Computed values

monoclinic Cl3 P2 Sb1 Sr6 (C2/m, No. 12) by r²SCAN+rVV10 => Sb 5s orbital occupancy per atom 1.7, VBM-referenced center of mass of the occupied Sb 5s partial DOS -7.97 eV, Sb 5p orbital occupancy per atom 5.0, VBM-referenced center of mass of the occupied Sb 5p partial DOS -1.01 eV, P 3p orbital occupancy per atom 5.0, VBM-referenced center of mass of the occupied P 3p partial DOS -1.29 eV